formula & symmetry & case & functional & remark & result \\
\hline
t-HfO$_{2}$ (100) slab in vacuum (P42/nmc, 6 cation layers) & - & indexed on a 3.6 × 3.6 × 5.2 Å cell, bare & r2SCAN+rVV10 & not checked against measurements; the film left that phase as it relaxed, and what it became depends on the search; the k-mesh can miss a band edge & ionization energy averaged over both surfaces 5.98 eV; electron affinity averaged over both surfaces 1.72 eV; calculated band gap (counting any surface states) 4.25 eV \\
beta-silicon nitride & - & O-H pair ($\mathrm{O_{i}}$–$\mathrm{H_{i}}$), charge 0, spin 1/2, about C1 symmetry, nucleus: Si with 4 N at 1.72 to 1.76 Å, 2.82 Å from the atom with the most spin & PBEsol on HSE06 geometries & this charge is never the stable one; the isotropic part lacks core polarization & A$_{iso}$(²⁹Si) 6.35 MHz; anisotropic HF interaction constant b for ²⁹Si (defined by A∥ = a + 2b) -0.89 MHz \\
free-standing (001) slab of polar orthorhombic (Pca21) ZrO$_{2}$ with 8 cation layers & - & polar axis c, in-plane lattice relaxed, with areas as cut, bare, faces named by its polarization as cut & r2SCAN+rVV10 & not checked against measurements; the film left that phase as it relaxed, and what it became depends on the search & average metal–oxygen bond distance for O bonded to 2 cations at the negatively poled surface 2.01 Å; avg. O Bader charge (bound to 2 cations, negative polar face) -1.26 e; average metal–oxygen bond distance for O bonded to 3 cations at the negatively poled surface 2.08 Å; avg. O Bader charge (bound to 3 cations, negative polar face) -1.31 e; average metal–oxygen bond distance for O bonded to 4 cations at the negatively poled surface 2.23 Å; avg. O Bader charge (bound to 4 cations, negative polar face) -1.38 e \\
(101) face of alpha-cristobalite SiO$_{2}$ carrying 4.9 hydroxyls per square nanometre as single silanols & - & In atom (in C2H6InO3; bonded to 2 O and C, and to 2 O of the surface) of the adsorbed product of the step O-InMe2* + O3 → O-InMe(OOOMe)* (earlier: InMe3 binds at O-H and loses Me as CH4), coverage 0.61 per nm² & r2SCAN+rVV10 & the product may have lower forms & shortest In–O bond length 2.11 Å; maximum In–O bond length 2.48 Å; In-C bond distance 2.12 Å; d$_{min}$(In_ads–O_surf) 2.02 Å; largest In(adsorbate)–O(surface) bond distance 2.40 Å; height relative to the topmost heavy atom of the surface before adsorption 1.2 Å \\
gas-phase dissociative ionization e⁻ + GeF4(SMe2) → GeF3(SMe2)⁺ + F + 2 e⁻ & - & - & PBE0-D3(BJ)//ωB97X-D3(BJ) & not checked against measurements & thermochemical threshold E$_{th}$(0 K) 11.65 eV \\
P42/nmc tetragonal ZrO$_{2}$, Ga on 12.5% of cation sites, compensating O vacancies on 3.12% of O sites & - & clamped to the polar phase's (111) plane at -2% biaxial strain, in its own lowest orientation, one quasi-random Zr28Ga4O62 cell & r2SCAN+rVV10 & the tetragonal cell is distorted, and is tetragonal only on average & V per cation 33.08 Å³; σ$_{∥}$ (mean in-plane stress, tensile positive) -2.2 GPa \\
ruthenium aluminide & Pm-3m, cubic & aluminum-terminated (100) face, unreconstructed & RPBE on rescaled PBEsol geometries & not checked against measurements & work function Φ 3.12 eV \\
cleavage of C$_{2}$H$_{2}$* into 2 CH* on Si-terminated WSi$_{2}$(112) in its tetragonal phase & - & - & rev-vdW-DF2 & this method missed its lab check; the surface itself rearranges & activation energy (E$_{a}$) relative to the adsorbed reactant state 0.96 eV; apparent activation barrier, referenced to the gas-phase reactant -1.31 eV \\